{"compound": "calcium orthostannate", "space_group": "Pbam, No. 55", "method": "r2SCAN", "hole polaron level above the VBM [eV]": 1.58, "EST (hole) [eV]": 0.57}
{"compound": "HfSi2O6", "space_group": "C2/c, No. 15", "method": "r2SCAN", "hole polaron level above the VBM [eV]": 2.38, "EST (hole) [eV]": 0.83, "O-site self-trapped hole (STH) level above the valence band edge [eV]": 2.38}
{"compound": "ScSb15O24", "space_group": "Pm, No. 6", "method": "r2SCAN+rVV10", "hole polaron level above the VBM [eV]": 1.64, "EST (hole) [eV]": 0.65}
{"compound": "ScSbO4", "space_group": "P21/c, No. 14", "method": "r2SCAN", "hole polaron level above the VBM [eV]": 1.86, "EST (hole) [eV]": 0.744}
{"compound": "LaYO2(O2)", "space_group": "Cm", "method": "r2SCAN", "hole polaron level above the VBM [eV]": 2.18, "EST (hole) [eV]": 0.955}
{"compound": "orthorhombic-I HfO2", "space_group": "Pbca", "method": "r2SCAN", "hole polaron level above the VBM [eV]": 1.72, "EST (hole) [eV]": 0.634}
{"compound": "o'-P2O5", "space_group": "Pnma", "method": "r2SCAN+rVV10", "hole polaron level above the VBM [eV]": 2.62, "EST (hole) [eV]": 1.088}
{"compound": "GaGeO3", "space_group": "P-31m, No. 162", "method": "r2SCAN", "hole polaron level above the VBM [eV]": 1.07, "EST (hole) [eV]": 0.25}
{"compound": "rhombohedral lanthanum oxyfluoride", "method": "r2SCAN+rVV10", "hole polaron level above the VBM [eV]": 1.97, "EST (hole) [eV]": 0.56}
{"compound": "Au(SeO3)Cl", "space_group": "P-1, No. 2", "method": "r2SCAN+rVV10", "hole polaron level above the VBM [eV]": 0.57, "EST (hole) [eV]": 0.12}
{"compound": "PN9S", "space_group": "P21/c, No. 14", "method": "r2SCAN+rVV10", "hole polaron level above the VBM [eV]": 1.53, "EST (hole) [eV]": 0.594}
{"compound": "Ga4Al2O9", "space_group": "P-3c1, No. 165", "method": "r2SCAN", "hole polaron level above the VBM [eV]": 2.09, "EST (hole) [eV]": 0.704}
{"compound": "calcium cyanamide", "space_group": "R-3m, No. 166", "method": "r2SCAN", "hole polaron level above the VBM [eV]": 0.86, "EST (hole) [eV]": 0.166}
{"compound": "AgInSiS4", "space_group": "I-4, No. 82", "method": "r2SCAN", "hole polaron level above the VBM [eV]": 0.31, "EST (hole) [eV]": 0.06}
{"compound": "cubic sodium selenoantimonate", "method": "r2SCAN", "hole polaron level above the VBM [eV]": 0.56, "EST (hole) [eV]": 0.03}
{"compound": "Ca3Bi2Ge3O12", "space_group": "Ia-3d", "method": "r2SCAN", "hole polaron level above the VBM [eV]": 1.29, "EST (hole) [eV]": 0.463}
{"compound": "ν-dysprosium borate", "method": "r2SCAN", "hole polaron level above the VBM [eV]": 2.85, "EST (hole) [eV]": 1.03}
{"compound": "K2MgCl4", "space_group": "I4/mmm, No. 139", "method": "r2SCAN+rVV10", "hole polaron level above the VBM [eV]": 2.87, "EST (hole) [eV]": 1.03, "hole polaron hopping barrier [eV]": 0.191}
{"compound": "BaAl2Sb2O7", "space_group": "R32, No. 155", "method": "r2SCAN", "hole polaron level above the VBM [eV]": 2.07, "EST (hole) [eV]": 0.65}
{"compound": "TlCdHfF7", "space_group": "Cmcm, No. 63", "method": "r2SCAN", "hole polaron level above the VBM [eV]": 3.69, "EST (hole) [eV]": 1.743}
{"compound": "Tl2TiO3", "space_group": "Pnma, No. 62", "method": "r2SCAN", "hole polaron level above the VBM [eV]": 0.81, "EST (hole) [eV]": 0.281}
{"compound": "defect chalcopyrite cadmium thiogallate", "space_group": "I-4, No. 82", "method": "r2SCAN", "hole polaron level above the VBM [eV]": 0.97, "EST (hole) [eV]": 0.20}
{"compound": "Ga(NO2)(NO3)4", "space_group": "C2, No. 5", "method": "r2SCAN+rVV10", "hole polaron level above the VBM [eV]": 2.30, "EST (hole) [eV]": 1.079}
{"compound": "sodium yttrium bromide", "space_group": "P21/c, No. 14", "method": "r2SCAN+rVV10", "hole polaron level above the VBM [eV]": 2.26, "EST (hole) [eV]": 0.876}